DFT results

At the HSE06 ΔSCF on r2SCAN+rVV10 geometries level, a surface O atom (bonded to Si, and to Hf of the adsorbate; 0.1 Å below the adsorbate-free surface's top heavy atom) beside reacted Hf(OMe)4 (split into C3H9HfO3 (on O) and CH3O (on Si)) on a-SiO2 (4.1 F/nm²) (areal coverage of 0.69 per square nanometer) (remark: its lab check passed, but had no case like this; one small patch, and a learned potential made the glass; the surface is metastable, as it has a lower form; other products may be lower) shows a core-level O 1s binding energy (from the vacuum level of the adsorbate-free surface, calibrated to one measured line) of 537.08 eV and a core-level O 1s binding-energy shift (relative to the substrate's own line) of -1.72 eV.
At the r2SCAN ΔSCF on r2SCAN+rVV10 geometries level, an O atom (bonded to H and P; donating an H bond to O; O-P 1.56 Å) of intact adsorbed BuPO3H2 on monoclinic HfO2(-111) hydroxylated to 2.3 bridged and 2.3 terminal OH groups/nm² (areal coverage of 0.76 per square nanometer) (remark: its lab check passed, but had no case like this; at best metastable, as a reacted form is lower) shows a core-level O 1s binding energy (from the vacuum level of the adsorbate-free surface, calibrated to one measured line) of 537.86 eV, a core-level O 1s binding-energy shift (relative to the substrate's own line) of 2.66 eV, an initial-state part of the O 1s shift (relative to the substrate's own line) of 1.00 eV and a final-state (screening) part of the O 1s shift (relative to the substrate's own line) of 1.66 eV.